Calculated properties

Q: What does TASK on r2SCAN geometries give for AlSb:Sn (F-43m, [Sn] = 1.1×10²¹ cm⁻³, 6.25% of the Al sublattice) (non-SOC calculation, ordered array of charge-neutral dopants, undoped r2SCAN+rVV10 cell parameters) (remark: not checked against measurements)?
A: The theoretical center of gravity of the majority-spin in-gap impurity band relative to the valence-band maximum is 1.61 eV, the theoretical onset of the in-gap majority-spin impurity band (VBM set to zero) is 1.25 eV, the theoretical majority-spin in-gap impurity band maximum above the valence band edge is 1.73 eV, the in-gap impurity band filling (majority spin) is 90 %, the fraction of the majority-spin in-gap impurity band localized on Sn is 21 % and the total projected weight on Sn's neighbors of the in-gap impurity states in the majority spin channel is 54 %.

Task: estimate the LAK on r2SCAN geometries result for AlSb:C (F-43m, [C] = 1.1×10²¹ cm⁻³, 6.25% of the Al sublattice) (non-SOC calculation, ordered array of charge-neutral dopants, undoped r2SCAN+rVV10 cell parameters) (remark: not checked against measurements).
Answer: theoretical center of gravity of the majority-spin in-gap impurity band relative to the valence-band maximum 0.67 eV, theoretical onset of the in-gap majority-spin impurity band (VBM set to zero) 0.28 eV, theoretical majority-spin in-gap impurity band maximum above the valence band edge 0.77 eV, in-gap impurity band filling (majority spin) 94 %, fraction of the majority-spin in-gap impurity band localized on C 16 % and total projected weight on C's neighbors of the in-gap impurity states in the majority spin channel 51 %

Task: estimate the HSE06 on r2SCAN geometries result for hexagonal SiC (4H, P6₃mc) containing 7.6×10²⁰ O atoms/cm³ in place of 1.56% of the Si atoms (neutral periodic dopants at a hexagonal site (4 C neighbours), undoped r2SCAN lattice, m site symmetry, no spin-orbit) (remark: not checked against measurements; another form is close in energy, and other methods may prefer it).
Answer: theoretical center of gravity of the majority-spin in-gap impurity band relative to the valence-band maximum 0.33 eV, theoretical onset of the in-gap majority-spin impurity band (VBM set to zero) 0.23 eV, theoretical majority-spin in-gap impurity band maximum above the valence band edge 0.48 eV, in-gap impurity band filling (majority spin) 100 %, fraction of the majority-spin in-gap impurity band localized on O 19 % and total projected weight on O's neighbors of the in-gap impurity states in the majority spin channel 43 %

Q: What does HSE06 on r2SCAN geometries give for Al-site-doped AlN (P63mc, [Ge]/([Ge]+[Al]) = 2.78%, N_Ge = 1.3×10²¹ cm⁻³) (periodically doped with neutral impurities, r2SCAN cell parameters from before doping, excluding SOC) (remark: not checked against measurements)?
A: The theoretical center of gravity of the majority-spin in-gap impurity band relative to the valence-band maximum is 4.14 eV, the theoretical onset of the in-gap majority-spin impurity band (VBM set to zero) is 3.94 eV, the theoretical majority-spin in-gap impurity band maximum above the valence band edge is 4.21 eV, the in-gap impurity band filling (majority spin) is 100 %, the fraction of the majority-spin in-gap impurity band localized on Ge is 36 % and the total projected weight on Ge's neighbors of the in-gap impurity states in the majority spin channel is 49 %.

Task: estimate the LAK on r2SCAN geometries result for In2O3 in the Ia-3 structure with 3.12% substitution of In by Re (9.5×10²⁰ cm⁻³) (dopants: neutral and periodic, site neighbors: 6 O, lattice: undoped r2SCAN, site symmetry: -3, SOC: off) (remark: not checked against measurements).
Answer: theoretical center of gravity of the majority-spin in-gap impurity band relative to the valence-band maximum 1.28 eV, theoretical onset of the in-gap majority-spin impurity band (VBM set to zero) 1.13 eV, theoretical majority-spin in-gap impurity band maximum above the valence band edge 1.35 eV, in-gap impurity band filling (majority spin) 100 %, fraction of the majority-spin in-gap impurity band localized on Re 64 % and total projected weight on Re's neighbors of the in-gap impurity states in the majority spin channel 19 %